Computed values

r²SCAN+U gives NiSb2O4 (P42/mbc) a nearest neighbours (Sb–O) of 1.94 Å and a nearest neighbours (Ni–O) of 2.06 Å.
r²SCAN with HSE06 band edges gives Al on Si's site in 8H-SiC (P63mc) (site 2b at 1/3 2/3 0.75, in the growth that favours it most) (remark: further charges may be stable) a formation energy with Fermi level at valence band top (charge -1) of 2.18 eV.